| crystal | space group | system | method | density of states within about 0.4 eV of the Fermi level [states/eV per atom] |
|---|---|---|---|---|
| Al3Au4La2Si | P-4m2, #115 | substitutional Zn on the Au site (site 1 of 3), 1 in 16 | DFT-r2SCAN | 0.443 |
| AlCr2Mn3 | P4/mmm, #123 | substitutional Mo on the Cr site, 1 in 8 | DFT-r2SCAN | 0.638 |